a substitutional Ga impurity at a lattice site 1.4 Å beneath the (100) surface of Mo was studied in r2SCAN+rVV10 on rescaled rev-vdW-DF2 geometries (remark: the same calculation in rev-vdW-DF2 missed its lab check on pure metals), where its reaction energy of Ga-for-Mo substitution by GaH3 gas, with 3/2 H2(g) and solid Mo as by-products equals -1.22 eV.

Within r2SCAN+rVV10 on rescaled rev-vdW-DF2 geometries, S-substituted Ru(10-10) (one host atom replaced in the top layer) (remark: the same calculation in rev-vdW-DF2 missed its lab check on pure metals; metastable, as the impurity lies lower away from the site) is found to have a substitution energy of S for Ru (S referenced to gas-phase H2S minus H2, Ru to solid Ru) of -1.34 eV and a segregation energy relative to the equivalent site 4.6 Å below the surface (negative if this site is favored) of -3.45 eV.